Calculations on interstitial Si near the interface of Si4O5N2 on Si(001) (1.6 Å into the Si from interface 1, bonded to 1 N + 1 O + 1 Si at charge +2, bonded to 2 Si at charge -1) with r²SCAN (remark: one site in one model; a metastable level in HSE06; the defect moves or rebonds away from this site; its depth differs with its charge; the same calculation in HSE06 missed its lab check) yield a +2/+1 trap level above the silicon valence band edge of 0.22 eV.
With r²SCAN, we obtain for interstitial H near the interface of Al2O3 on Si(001) (0.2 Å into the amorphous Al2O3 from interface 1, the upper (001) face of Si against Al2O3, bonded to 1 O at charge +1, bonded to 1 Si at charge -1) (remark: one site in one model; a metastable level in HSE06; includes a wider rearrangement of the stack; its rebonding leaves an atom further out short of a bond; not converged with the cell's size; its depth differs with its charge; the same calculation in HSE06 missed its lab check) a +1/0 trap level above the silicon valence band edge of 0.42 eV.
With HISS, we obtain for a near-interface O vacancy with incorporated F in the HfO2/Si(001) stack (a-HfO2, 1.1 Å from interface 1 = upper Si(001) surface in contact with HfO2) (remark: one site in one model; includes a wider rearrangement of the stack; the same calculation in HSE06 missed its lab check) a +1/-1 trap level above the silicon valence band edge of 1.30 eV.
Calculations on a near-interface hydrogen interstitial in SiO2/Si(001) model 2 (3.9 Å deep in the amorphous SiO2 measured from interface #1, number of H bonds 1 for charge +1 e and 1 for charge -1 e) with r²SCAN (remark: one site in one model; its rebonding leaves an atom further out short of a bond; the defect moves or rebonds away from this site; the same calculation in HSE06 missed its lab check) yield a 0/-1 trap level above the silicon valence band edge of 0.67 eV.
Calculations on an O vacancy near the interface of HfO2/SiO2 on Si(001) (model 2) (3.7 Å deep in a-HfO2, measured from interface 3, the 2nd SiO2/HfO2 interface, 3-fold Hf-coordinated site) with HISS (remark: one site in one model; a metastable level in HSE06; a lower structure may be missing; the same calculation in HSE06 missed its lab check) yield a +2/+1 trap level above the silicon valence band edge of 1.38 eV.
With HSE, we obtain for V_Si near the interface of Hf0.5Zr0.5O2/SiO2 on Si(001) (site coordinated to 4 Si in the Si layer, 1.7 Å below its upper (001) interface with SiO2 (interface 1)) (remark: one site in one model; one charge is only metastable; a nearby site is lower; a lower state of another sort isn't counted; includes a wider rearrangement of the stack; not converged with the cell's size; this method missed its lab check) a 0/-2 trap level above the silicon valence band edge of 1.24 eV, a distance of the (0/-2) trap level below EC of Si of -0.11 eV, a 0/-2 trap level above the valence band edge of amorphous SiO2 of 5.21 eV, a (0/-2) charge transition level below the CBM of amorphous SiO2 of 2.26 eV, a 0/-2 trap level above the valence band edge of amorphous Hf0.5Zr0.5O2 of 4.35 eV and a (0/-2) charge transition level below the CBM of amorphous Hf0.5Zr0.5O2 of 0.96 eV.
With HISS, we obtain for a silicon vacancy close to the Si(001)/Si3N4 interface (z = 1.2 Å into Si, with z = 0 at interface 1) (remark: one site in one model; one charge is only metastable; the defect moves or rebonds away from this site; includes a wider rearrangement of the stack; the same calculation in HSE06 missed its lab check) a +2/+1 trap level above the silicon valence band edge of -0.12 eV.
Calculations on an O vacancy near the interface of ZrO2/SiO2 on Si(001) (0.4 Å into the amorphous SiO2 from interface 3, the second interface of SiO2 with ZrO2, at a site bonded to 1 Si + 2 Zr) with HISS (remark: one site in one model; the same calculation in HSE06 missed its lab check) yield a +2/0 trap level above the silicon valence band edge of 0.06 eV.
Calculations on a silicon vacancy close to the Si(001)/Si2N2O interface (3.5 Å into the Si from interface 1, Si coordination 4) with HISS (remark: one site in one model; one charge is only metastable; the same calculation in HSE06 missed its lab check) yield a -2/-3 trap level above the silicon valence band edge of 1.99 eV.